GaAlAs2 (P-4m2) with Si on 6.25% of the As sites (1.4×10²¹ cm⁻³) (ordered alloy, periodic array of neutral dopants, at the undoped r2SCAN lattice) was studied in r²SCAN (remark: not checked against measurements), where its change in the Fermi level's distance below the VBM on including SOC (rigid bands of the undoped host holding as many holes) equals 0.094 eV.